Crystal & Space group & System & Method & Remark & Result \\
\hline
ordered Zn0.5Hg0.5Se & Cm & - & vdW-DF2 & - & formation energy from the elements -0.35 eV/atom \\
Ta2TiPt2Se10 & Cm & 2D form, 1L nanosheet & HSE06+D3(BJ) & doubtful: it includes the strain energy of another functional's geometry & formation energy from the elements -0.58 eV/atom \\
Sc5Al3 & P4/mmm & (110) surface, 11.0 Å film & v2-sregTM & - & density of states within about 0.2 eV of the Fermi energy 1.123 states/eV per atom \\
PtCu & Pmc21 & (110) surface, 7.9 Å thick film & MEAM (force field) & - & surface formation energy 1.84 J/m² \\
BeCu2SiTe4 & I-42m & Bi substituting for Te, 1 in 16 & r2SCAN meta-GGA & doubtful & energy of substitution 1.23 eV \\
1T-palladium diselenide & P-3m1 & neutral antisite Pd on the Se sublattice, Se-rich case, periodic cell with 27 atoms & HSE06 hybrid DFT & doubtful: it includes the strain energy of another functional's geometry & formation enthalpy 1.07 eV \\
CsCdAs & P4/nmm & (100) surface, 9.2 Å thick film & HISS & - & computed VBM–CBM gap 1.06 eV \\
Ti2NbRu6Al3 & P-3m1 & neutral antisite Nb on the Ru sublattice (next to 4 Al, 3 Nb and 1 Ti), supercell of 36 atoms & r2SCAN meta-GGA & - & density of states within about 0.4 eV of the Fermi energy 0.523 states/eV per atom \\